## NiEuGe (space group P21/c)
r2SCAN results
stiffness coefficient c46: -6.9 GPa